[GGA-PBEsol] TaWMoRu (space group F4̄3m): electronic density of states near the Fermi level (within about 0.2 eV) = 0.747 states/eV per atom, mean Fermi velocity ⟨v_F⟩ = 4.050 10⁵ m/s, G_Hill = 121.5 GPa, VRH-averaged elastic modulus E = 319.8 GPa, elastic modulus C11 = 457.5 GPa, elastic modulus C12 = 205.4 GPa
[vdW-DF2] Ba₂CoAgC (space group P4/mmm): electronic density of states near the Fermi level (within about 0.2 eV) = 0.675 states/eV per atom